AM05 gives a (110)-oriented surface of ZrTa2Nb3 (space group P4/mmm) (9.3-Å-thick slab) (remark: doubtful: it includes the strain energy of another functional's geometry) a surface energy of 2.32 J/m².
DFT-r2SCAN predicts that a (110)-oriented surface of CdSn3Se4 (space group P4/mmm) (11.8-Å-thick slab) has a calculated smallest direct gap of 0.721 eV.
DFT-HSE06 gives Fe on the Al site (next to 6 Al, 1 Co, 1 Cu and 3 Rh) in RhCoCu2Al6 (space group P3m1) (1 out of 18) (remark: doubtful) a substitution energy of 0.74 eV.
DFT-HSE06 predicts that VGa3 (space group I4/mmm) has a density of states within about 0.2 eV of the Fermi level of 0.116 states/eV per atom.
DFT-PBEsol predicts that Ir2Si (space group Fm-3m) has a density of states within about 0.2 eV of the Fermi level of 0.831 states/eV per atom, a mean Fermi velocity of 6.438 10⁵ m/s, a shear modulus (Hill average) of 72.73 GPa, a Young's modulus (Hill average) of 200.6 GPa, an elastic constant C11 of 473.8 GPa and an elastic constant C12 of 177.9 GPa.
DFT (LDA) gives a (11-20)-oriented surface of CuInS2 (space group R3m) (3.9-Å-thick slab) an ionization potential of 5.69 eV. When CuInS2 (I-42d) is measured, the ionisation energy is 5.05 eV.
vdW-DF-cx gives a (110)-oriented surface of Ag2PdSnF8 (space group P-1) (3.7-Å-thick slab) an ionization potential of 6.39 eV.
DFT-HSE06 gives B2PAs (space group I-42d) a calculated smallest direct gap of 2.059 eV.
DFT-HSE06 predicts that Si substituting for C (next to 2 Mo, 1 Ti and 3 Zr) in Zr2TiMoC4 (space group P-1) (1 in 16) has a substitution energy of 1.98 eV.
LC-ωPBE gives a neutral As-on-Sb antisite (site 1 of 3) in In5Ga3As5Sb3 (space group Cm) (48-atom cell) (remark: doubtful) a calculated widest gap near the Fermi level of 3.621 eV and a calculated gap between filled and empty levels of 3.621 eV.
r2SCAN+SOC predicts that Zr on the Y site in YPdGe2 (space group P2_1/m) (1 out of 8) has a density of states within about 0.4 eV of the Fermi level of 0.324 states/eV per atom.
DFT-r2SCAN gives Sc2In3 (space group P4/m) a density of states within about 0.4 eV of the Fermi level of 0.646 states/eV per atom.
DFT (LDA) predicts that a two-dimensional (2D) nanosheet of ordered Hf0.6Zr0.4SSe (space group Cm) (number of layers: 2) (remark: doubtful) has a mean electron mass of 0.40 electron masses.
DFT-r2SCAN gives Zr on the Hf site (site 1 of 2) in Hf2TiN3 (space group P2_1/m) (25% Zr-doped) a lattice constant a of 5.453 Å, a lattice constant b of 3.154 Å, a lattice constant c of 7.705 Å, a mean distance from the doped site to its 6 nearest neighbours of 2.274 Å and a change in volume per atom of 0.599 %.
SevenNet-l3i5 (machine-learned potential) predicts that BaPbZr2O6 (space group Imm2) has a highest zone-centre vibration of the computed cell of 766.8 cm⁻¹.
DFT-PBEsol predicts that Au on the Mg site (site 2 of 5) in Mg15Mn (space group P-6m2) (1 out of 30) has a density of states within about 0.4 eV of the Fermi level of 0.465 states/eV per atom, a spin polarisation near the Fermi level of -18.08 % and a largest spin moment on one atom of 3.837 μB.
HSEsol gives Ni on the Au site in Au2Ag7 (space group P-31m) (16.7% Ni-doped) (remark: doubtful) a density of states within about 0.4 eV of the Fermi level of 0.219 states/eV per atom.
DFT-PBEsol predicts that Y3Sc3AsS5 (space group Cm) has an energy of formation of -1.98 eV per atom.
DFT (LDA) predicts that a (100)-oriented surface of HfSnGe2O8 (space group Imm2) (9.8-Å-thick slab) has an electron affinity of 6.30 eV.
DFT-r2SCAN gives a neutral Au vacancy (site 2 of 2) in KAuCl4 (space group P21/c) (24-atom cell) a net spin moment of the cell of 1.003 μB and a largest spin moment on one atom of 0.394 μB.
DFT-HSE06 predicts that a (0001)-oriented surface of Au (space group Fm-3m) (9.8-Å-thick slab) has a density of states within about 0.2 eV of the Fermi level of 0.245 states/eV per atom.
DFT-HSE06 predicts that Rb2SnZn2Te4 (space group C2/m) has a volume of 34.8 Å³ per atom.
r2SCAN+SOC predicts that a neutral Mg vacancy defect (site 2 of 3) in Ba2Mg4GaSn3 (space group P-4m2) (30-atom simulation cell, with respect to the elemental phases) (remark: doubtful: it includes the strain energy of another functional's geometry) has a defect formation energy of 2.05 eV.
MS1 gives a (110)-oriented surface of Ba2AuP (space group Fm-3m) (16.5-Å-thick slab) (remark: doubtful: it includes the strain energy of another functional's geometry) a surface energy of 0.48 J/m².
DFT-r2SCAN predicts that a (100)-oriented surface of RuCoNi (space group C2/m) (20.9-Å-thick slab) has a surface energy of 2.46 J/m².
DFT-HSE06 gives Hf5NbIn2 (space group C2/m) a density of states within about 0.4 eV of the Fermi level of 0.596 states/eV per atom.
PET-OMat-S (machine-learned potential) predicts that ordered AgIn0.5Ga0.5Te2 (space group I-42m) has a volume of 33.4 Å³ per atom.
DFT-r2SCAN gives Zn on the Pd site (next to 2 Cu, 2 In and 8 Pd) in Pd6CuIn (space group P4/mmm) (1 out of 24) a density of states within about 0.4 eV of the Fermi level of 0.736 states/eV per atom.
DFT-r2SCAN gives AgIn2PSe2 (space group I-4m2) an energy of formation of -0.47 eV per atom.
r2SCAN+rVV10 predicts that a neutral Ta vacancy (next to 8 Fe) in Ta4CrFe3 (space group P4/mmm) (32-atom cell) has a density of states within about 0.4 eV of the Fermi level of 0.770 states/eV per atom, a spin polarisation near the Fermi level of 3.03 %, a net spin moment of the cell of 16.33 μB and a largest spin moment on one atom of 2.244 μB.
DFT-PBEsol gives W5Ir4Ni (space group P4/mmm) a calculated band gap of 0.00 eV.
PBEsol+DMFT predicts that Mo on the Ca site in orthorhombic CaZrO3 (space group Pnma) (1 out of 8) has a largest lasting moment of a d shell in the paramagnet of 3.632 μB and a largest instantaneous moment of a d shell of 3.731 μB.